Computed values

compound  symmetry  functional  remark  magnetic moment [μB per atom]
TeO2  P-421m  GGA-PBEsol  -  0.00
PbTlF<sub>3</sub>  No. 161  r²SCAN  -  0.00
In<sub>2</sub>CaAs<sub>2</sub>  No. 166  rev-vdW-DF2  -  0.00
TiS<sub>2</sub>C<sub>2</sub>N<sub>2</sub>Cl<sub>2</sub>  No. 2  r²SCAN+rVV10  -  0.00
TiMgLa<sub>2</sub>O<sub>6</sub>  No. 51  r²SCAN  -  0.00
Y2ZrO5  P-1  r²SCAN  -  0.00
BaSmNi₂O₅  P4/mmm, no. 123  r²SCAN  4f moments left out  0.00
GaVRu<sub>2</sub>  No. 123  r²SCAN  -  0.00
LaKS<sub>4</sub>  No. 125  r²SCAN  -  0.00
VRe2  P-3m1  r²SCAN  -  0.00
AgS  Cmcm  GGA-PBE  -  0.00
AlInSiO<sub>4</sub>  No. 161  r²SCAN  -  0.00
WMgO<sub>4</sub>  No. 5  r²SCAN  -  0.00
PtGaGe  F-43m  r²SCAN  -  0.00
Zn2H4C(CO3)2  Cm  GGA-PBEsol  -  0.00
NaFr<sub>2</sub>AsI<sub>6</sub>  No. 225  r²SCAN  -  0.00
Ca10V6O25  P-6  r²SCAN  -  0.00
Bi<sub>2</sub>LiK  No. 123  r²SCAN  -  0.00
W<sub>2</sub>Ag<sub>3</sub>Rb<sub>7</sub>O<sub>8</sub>  No. 8  r²SCAN+rVV10  -  0.00
Sn<sub>2</sub>Ni<sub>3</sub>Li  No. 191  r²SCAN  -  0.00
MgAgNaTe<sub>2</sub>  No. 156  r²SCAN+rVV10  -  0.00
BiTeI  P-3m1  rev-vdW-DF2  -  0.00
Sr<sub>4</sub>NaB<sub>3</sub>N<sub>6</sub>  No. 229  r²SCAN  -  0.00
Li4Sr3Si2N6  C2/m  r²SCAN  -  0.00
Ni<sub>2</sub>AcSb<sub>2</sub>  No. 129  r²SCAN  -  0.00
BaTe<sub>2</sub>Br  No. 63  r²SCAN+rVV10  -  0.00
LaBaF<sub>5</sub>  No. 160  r²SCAN  -  0.00
C15 Ru<sub>2</sub>La  -  r²SCAN  the magnetic order is undecided  0.12
NbHfS<sub>4</sub>  No. 10  r²SCAN  -  0.00
Pb2ThSe4  I-42d  r²SCAN+rVV10  -  0.00
Nb<sub>3</sub>AsTeI<sub>5</sub>  No. 6  r²SCAN+rVV10  -  0.00
CaVO3(OH)  Cm  r²SCAN  -  0.00